Simulation summary

SevenNet-0 (machine-learned potential) predicts that ZrHfSc3YO10 (Cm, No. 8) has an E_f of -3.54 eV per atom.
rev-vdW-DF2 predicts that a (100) slab of ordered TiSi0.5Ge1.5 (C2, No. 5) (8.7 Å film) (remark: doubtful: it includes the strain energy of another functional's geometry) has a surface energy per unit area of 1.55 J m⁻².
r²SCAN+D3(BJ) gives a sheet of In2SeS (P-3m1) (2 layers) a calculated Eg (direct) of 1.653 eV.
GGA-PBEsol predicts that a slab model of the (001) surface of TiSi2 (about 11 Å thick, with Zr for the outermost Ti) has a N(E) within ~0.2 eV of EF of 0.468 states/eV per atom.
GGA-PBEsol gives a (11-20) slab of AlIn2Sb2As (P3m1, No. 156) (8.9 Å film) an EA of 3.98 eV.
LDA gives VTiO4 (P-421m, No. 113) a N(E) within ~0.4 eV of EF of 0.402 states/eV per atom, a spin polarization around the Fermi energy of 77.21 % and a largest atomic spin magnetic moment of 0.994 μ_B.
HSE06@PBE predicts that a (110) slab of cubic diamond (C) (7.5 Å film, hydrogen-capped) has a VBM depth below vacuum of 3.76 eV.
r²SCAN predicts that the (100) surface of GeSiO4 (Pmn21) (8.3 Å film) (remark: doubtful: it includes the strain energy of another functional's geometry) has a surface energy per unit area of 2.38 J m⁻².
GGA-PBEsol predicts that Li4SiGeO6 (Cm) has an E_f of -2.33 eV per atom.
rev-vdW-DF2 gives the (010) surface of HfTiO4 (P21212) (5.1 Å film) a VBM depth below vacuum of 6.98 eV.
GGA-PBEsol gives AlGa3P2As2 (Pm, No. 6) a lattice parameter a of 5.541 Å, a b of 3.929 Å, a lattice constant c of 7.865 Å, a theoretical density of 4.343 g/cm3, a mean nearest-neighbor separation of 2.378 Å and a conventional unit cell angle β of 90.03 degrees.
GGA-PBE gives a (0001) slab of 4H-Ge (19.7 Å film, hydrogen-capped) a VBM depth below vacuum of 4.13 eV.